DFT results

| crystal | case | functional | work function [eV] |
|---|---|---|---|
| NbMo | thin film exposing the (010) face, approximately 9 Å thick, {110} in cubic notation | RPBE | 4.3 |
| D022 titanium trialuminide(100) | 3.8 Å thick | LDA | 4.0 |